DFT results

CoNiCu9Al (P3m1) was studied in PET-OMat-S (machine-learned potential), where its C11 equals 254.0 GPa, its C12 equals 111.5 GPa, its C13 equals 73.68 GPa, its C33 equals 289.0 GPa and its C44 equals 33.50 GPa.
Na3InCl6 (R3) (at 3 GPa) was studied in DFT-LDA, where its average volume per atom equals 21.5 A^3/atom.
CuAu5 (C2/m) was studied in EAM (force field), where its average volume per atom equals 16.2 A^3/atom.
A sheet of SnZnSe2 (+1.2% biaxial strain in its plane) was studied in r²SCAN (remark: doubtful), where its EA equals 4.03 eV.
Co3PtNi2 (P2/m) (+0.75% uniaxial strain along [010]) was studied in PET-OMat-S (machine-learned potential), where its energy relative to the unstrained structure equals 0.619 meV atom⁻¹ and its tension-positive uniaxial stress equals 2.162 GPa.
Within r²SCAN, Zr3Ru2Cu (P4/mmm) (on the lattice of Zr3Fe2Cu) is found to have a density of electronic states g(E) within roughly 0.2 eV on either side of the Fermi level of 0.545 states/eV per atom.
Sc2TiPd (P4/mmm) (on the lattice of Sc2ZrPd) was studied in GGA-PBEsol, where its bulk modulus B equals 71 GPa.
BeAg2GeO4 (I-4) was studied in DFT-LDA (remark: doubtful: it includes the strain energy of another functional's geometry), where its enthalpy of formation equals -1.53 eV per atom.